Calculated properties

When the (110) facet of V₂Co₂O₇ (C2/m, No. 12) (d_slab = 9.8 Å) is calculated with BEEF-vdW, the density of states within about 0.2 eV of the Fermi level is 0.465 states/eV per atom, the spin polarisation near the Fermi level is -100 % and the largest spin moment on one atom is 2.581 μB.
We ran PBEsol on the (110) facet of SnRuMnTi (F4̄3m, No. 216) (d_slab = 4.3 Å) (remark: doubtful) and found that its density of states within about 0.2 eV of the Fermi level is 0.896 states/eV per atom, its spin polarisation near the Fermi level is -50.54 % and its largest spin moment on one atom is 2.880 μB.
When the (101̄0) facet of Zn₃Ir₂Ti₃ (P6̄2m, No. 189) (d_slab = 6.0 Å) is calculated with PBEsol, the density of states within about 0.2 eV of the Fermi level is 0.843 states/eV per atom.
We ran LDA on a (001) film of TiTaSn (about 7 Å thick) and found that its density of states within about 0.2 eV of the Fermi level is 0.748 states/eV per atom.
When the (100) surface of YZnNiGe2 (I-4m2) (8.0 Å film) is calculated with HISS, the density of states within about 0.2 eV of the Fermi level is 0.328 states/eV per atom.
When NbRb₂Cl₆ (Fm3̄m, No. 225) is calculated with HSE06, the density of states within about 0.2 eV of the Fermi level is 1.087 states/eV per atom.
We ran r²SCAN on GeTiSe3 (R-3) and found that its density of states within about 0.2 eV of the Fermi level is 0.521 states/eV per atom, its spin polarisation near the Fermi level is 67.25 % and its largest spin moment on one atom is 0.288 μB.
When the (112̄0) facet of NiBa₂Ge (R3m, No. 160) (d_slab = 8.5 Å) is calculated with mTASK, the density of states within about 0.2 eV of the Fermi level is 0.851 states/eV per atom.
We ran LDA on the (010) facet of MoTa₃ (P2₁/m, No. 11) (d_slab = 9.2 Å) and found that its density of states within about 0.2 eV of the Fermi level is 0.938 states/eV per atom.
We ran optB88-vdW on the (110) facet of La₄Sr (I4/mmm, No. 139) (d_slab = 7.8 Å) (remark: doubtful) and found that its density of states within about 0.2 eV of the Fermi level is 1.524 states/eV per atom.
We ran PBEsol+SOC on a (001) film of Ag2Cu3Al (about 13 Å thick (on the ordered crystal's own axes)) and found that its density of states within about 0.2 eV of the Fermi level is 0.289 states/eV per atom.
We ran HSE06+D3(BJ) on a 2D sheet of Ni₅AsTe₂ (I4/mmm, No. 139) (2-layer slab) and found that its density of states within about 0.2 eV of the Fermi level is 0.387 states/eV per atom.
We ran r²SCAN on MnMoTa₂ (P4/mmm, No. 123) and found that its density of states within about 0.2 eV of the Fermi level is 0.654 states/eV per atom and its mean Fermi velocity is 4.617 10⁵ m/s.
We ran PBEsol on the (110) facet of NiPdPtMo (P4mm, No. 99) (d_slab = 3.8 Å) and found that its density of states within about 0.2 eV of the Fermi level is 1.382 states/eV per atom.
When the (0001) facet of RhIr₃ (P6₃/mmc, No. 194) (d_slab = 6.6 Å) is calculated with r²SCAN, the density of states within about 0.2 eV of the Fermi level is 1.690 states/eV per atom.
We ran HSE06 on the (112̄0) facet of Sc₃GeS₂ (P3̄m1, No. 164) (d_slab = 3.7 Å) and found that its density of states within about 0.2 eV of the Fermi level is 0.413 states/eV per atom.
We ran PBEsol on the (100) facet of Ga₂Zn₂Y (I4/mmm, No. 139) (d_slab = 6.1 Å) (remark: doubtful) and found that its density of states within about 0.2 eV of the Fermi level is 0.532 states/eV per atom.
When the (112̄0) facet of In₃Ag (P6̄m2, No. 187) (d_slab = 9.7 Å) is calculated with AM05 (remark: doubtful), the density of states within about 0.2 eV of the Fermi level is 0.307 states/eV per atom.
We ran r²SCAN+rVV10 on the (100) facet of NiZrGe (P4/nmm, No. 129) (d_slab = 13.3 Å) and found that its density of states within about 0.2 eV of the Fermi level is 0.679 states/eV per atom.
When a (10-10) film of CoPd (about 9 Å thick ({211} on the underlying cubic axes), with Pt for the outermost Pd) is calculated with r²SCAN, the density of states within about 0.2 eV of the Fermi level is 1.035 states/eV per atom, the spin polarisation near the Fermi level is -61.02 % and the largest spin moment on one atom is 2.088 μB.
When the (100) facet of InMg₂Ba₆ (Fmmm, No. 69) (d_slab = 9.1 Å) is calculated with BLYP, the density of states within about 0.2 eV of the Fermi level is 0.935 states/eV per atom.
We ran HSE06 on the (100) facet of CuAgCo₂ (I4/mmm, No. 139) (d_slab = 8.9 Å) (remark: doubtful) and found that its density of states within about 0.2 eV of the Fermi level is 0.159 states/eV per atom and its spin polarisation near the Fermi level is 2.15 %.
We ran HSE06 on the (110) surface of IrNiCuAl (F-43m) (8.2 Å film) and found that its density of states within about 0.2 eV of the Fermi level is 0.363 states/eV per atom.
We ran HSE06 on the (001) facet of RuNb₃ (Cmcm, No. 63) (d_slab = 6.8 Å) and found that its density of states within about 0.2 eV of the Fermi level is 0.619 states/eV per atom.
We ran r²SCAN+D3(BJ) on CaSn2Bi2 (R-3m) and found that its density of states within about 0.2 eV of the Fermi level is 0.071 states/eV per atom.
When Bi₃Sn₂Au₄ (C2/m, No. 12) is calculated with PBEsol, the density of states within about 0.2 eV of the Fermi level is 0.464 states/eV per atom.
We ran HSE06 on the (0001) facet of W₄Ti₃ (R3̄m, No. 166) (d_slab = 6.3 Å) and found that its density of states within about 0.2 eV of the Fermi level is 0.932 states/eV per atom.
We ran HISS on the (100) facet of RhZrMg₂ (I4/mmm, No. 139) (d_slab = 4.3 Å) and found that its density of states within about 0.2 eV of the Fermi level is 0.612 states/eV per atom.
We ran r²SCAN on the (110) surface of Ir4Al (I4/m) (8.5 Å film) and found that its density of states within about 0.2 eV of the Fermi level is 0.626 states/eV per atom.
When Cu₂Ni₃ (R3̄m, No. 166) is calculated with optB88-vdW, the density of states within about 0.2 eV of the Fermi level is 1.108 states/eV per atom, the spin polarisation near the Fermi level is -64.69 % and the largest spin moment on one atom is 0.595 μB.
We ran r²SCAN+rVV10 on Ni₂ZrSi₂ (I4/mmm, No. 139) and found that its density of states within about 0.2 eV of the Fermi level is 0.549 states/eV per atom.
When the (100) surface of Mn3Pd7 (C2/m) (20.3 Å film) is calculated with HSE06 (remark: not the ground state), the density of states within about 0.2 eV of the Fermi level is 0.320 states/eV per atom, the spin polarisation near the Fermi level is -33.09 % and the largest spin moment on one atom is 4.507 μB.